First-principles data

Task: estimate the DFT-r2SCAN result for NaCd2InTe4 (I-42m).
Answer: r2SCAN-calculated ε$_{inf}$ 6.64

Q: What does DFT-r2SCAN give for interstitial Ni in rhombohedral N3 Sc1 W1 (R3c)?
A: The Ni–host binding energy for a single guest atom is -1.57 eV, the ΔV$_{rel}$(Ni_i) is 12.0 Å3 and the change in the cell's net magnetic moment due to a single nickel interstitial is 0.00 μB.

Task: estimate the DFT-r2SCAN result for a (110)-oriented surface of tetragonal Al1 Si2 Zr2 (P4/mbm).
Answer: surface energy σ 1.45 J/m²

Task: estimate the r2SCAN, under hydrostatic pressure result for trigonal Ca1 O6 Si1 Te1 (P312).
Answer: bulk modulus under hydrostatic pressure 117 GPa